First-principles data

compound	symmetry	system	method	remark	result	lab value
hexagonal La2Ni4Zn3Ge3	P6/mmm, no. 191	+2.4% biaxial strain parallel to (0001)	PBEsol	-	strain normal to the (0001) plane -2.206 %	-
Mo3SSe3Te2	-	two-dimensional (2D) nanosheet, in-plane strain: +1%, biaxial	HSE06@PBE	doubtful	electron affinity 3.53 eV	-
BaAu5	P6/mmm	-	MACE-MPA-0 (machine-learned potential)	without LO-TO splitting	highest zone-center phonon 143 cm⁻¹	-
trigonal Ge2Mn2O5	P-3m1, no. 164	-	rev-vdW-DF2	-	magnetic moment 0.63 μB per atom	-
Ti2N2O	Cmc21	-3% uniaxial strain along [001]	SevenNet-0 (machine-learned potential)	-	volume 16.2 Å³ per atom	-
SrBiTe2F	-	two-dimensional (2D) nanosheet	LAK	doubtful	hole mass (harmonic mean over directions) 0.350 m_e	-
rock-salt AlN	-	-	PBEsol	-	transverse speed of sound in a polycrystal 7.447 km/s; elastic Debye temperature 1206 K	AlN (P63mc): Debye temperature = 1150 K (298 K); AlN (wurtzite, P63mc): transverse speed of sound = 6333 m/s
orthorhombic Ti4CN3	Cmmm, no. 65	(100) plane strained biaxially by +1%, remaining dimensions unchanged	PBE	-	density of states within about 0.2 eV of the Fermi level 0.384 states/eV per atom; energy relative to the unstrained cell 3.816 meV/atom; mean in-plane stress, positive in tension 6.313 GPa	-
BaTaO3	Pm-3m	+1% biaxial strain in the (111) plane	MACE-MPA-0 (machine-learned potential)	-	volume 14.3 Å³ per atom	-
HfVSe4	P4/mmm	-	CHGNet 0.3.0 (machine-learned potential)	-	volume 21.5 Å³ per atom	-
monoclinic NbW2Mo	P2/m, no. 10	-	r2SCAN	-	volume 16.3 Å³ per atom	-
hexagonal TiP	P6_3/mmc, no. 194	-	r2SCAN	doubtful: it includes the strain energy of another functional's geometry	formation energy -1.17 eV per atom	formation enthalpy = -283 kJ/mol (hexagonal, 298 K)
ZnWO3	R-3c	+1% uniaxial strain along [11-20]	PBE	-	density of states within about 0.2 eV of the Fermi level 0.412 states/eV per atom	-
monoclinic AlW2Mo3	Pm, no. 6	-	r2SCAN	-	lattice constant a 2.735 Å; lattice constant b 4.448 Å; lattice constant c 7.704 Å; density 12.10 g/cm³; mean distance to the nearest neighbour 2.698 Å; β of the conventional cell 90.59 °	-
rhombohedral Ga6AlP2As5	R3m, no. 160	ε_[0001] = -2%, uniaxial	GFN1-xTB (tight binding)	-	energy relative to the unstrained cell 2.903 meV/atom; uniaxial stress, positive in tension -2.031 GPa	-
CdZn5O6	P3m1	-	SevenNet-0 (machine-learned potential)	-	formation energy -1.37 eV per atom	-
monoclinic InAlGa2S6	Cm, no. 8	ε_[010] = -1.5%, uniaxial	PBEsol	doubtful	electron effective mass 0.18 electron masses	-
Tl3AsS3	R3m	+2% biaxial strain in the (11-20) plane	PBEsol	-	lowest optical phonon at the zone centre (negative if imaginary) 21.04 cm⁻¹	-
Cs6CoZnCl10	I-42m	-	PET-OMat-S (machine-learned potential)	without LO-TO splitting	highest zone-center phonon 301 cm⁻¹	-
B2 RuTa	Pm-3m	-	AM05	-	density of states within about 0.2 eV of the Fermi level 1.524 states/eV per atom; mean Fermi velocity 3.503 10⁵ m/s	-
tetragonal FeNi3ZnAl3	P4mm, no. 99	-	SCAN	-	density of states within about 0.2 eV of the Fermi level 0.454 states/eV per atom	-
monoclinic AlCl3	C2/m, no. 12	ε_[010] = +1%, uniaxial	PBEsol+D3	-	calculated band gap 4.79 eV	-
orthorhombic Sn2ZrTiO6	Pmm2, no. 25	ε_[010] = -3%, uniaxial	MACE-MPA-0 (machine-learned potential)	-	energy relative to the unstrained cell 4.094 meV/atom; uniaxial stress, positive in tension -2.904 GPa	-
rhombohedral ordered Cd0.6Zn0.4S	R3m, no. 160	ε_[11-20] = -2%, uniaxial	PBE	-	lattice constant c 50.29 Å; density 4.444 g/cm³; mean distance to the nearest neighbour 2.446 Å; shortest distance from Zn to its first shell of neighbours 2.345 Å; longest distance from Zn to its first shell of neighbours 2.446 Å; mean transverse strain 0.631 %	-